compound  symmetry  functional  result
MnNbI4  P-3m1  r2SCAN+U+rVV10  magnetization allowing for noncollinear spins 0.29 T; m_net per magnetic atom (spins free to rotate) 2.49 Bohr magnetons
BaMnFe4O8  P-31m  r2SCAN+U  magnetization allowing for noncollinear spins 0.00 T; energy of the FM state above the lowest magnetic order (collinear or noncollinear) 317 meV per magnetic atom
SrFe2O2S2  P-3m1  r2SCAN  magnetization allowing for noncollinear spins 0.00 T; m_net per magnetic atom (spins free to rotate) 0.00 Bohr magnetons
NaOsMoO6  P3  r2SCAN+U  magnetization allowing for noncollinear spins 0.00 T; m_net per magnetic atom (spins free to rotate) 0.00 Bohr magnetons
Mn5Fe2S8  P-42m  r2SCAN  magnetization allowing for noncollinear spins 0.48 T; energy of the FM state above the lowest magnetic order (collinear or noncollinear) 311 meV per magnetic atom
Mn3ScCr2O9  P63cm  r2SCAN  magnetization allowing for noncollinear spins 0.00 T; energy of the FM state above the lowest magnetic order (collinear or noncollinear) 92 meV per magnetic atom
CdZn2MnS4  P3m1  r2SCAN  magnetization allowing for noncollinear spins 0.00 T; m_net per magnetic atom (spins free to rotate) 0.00 Bohr magnetons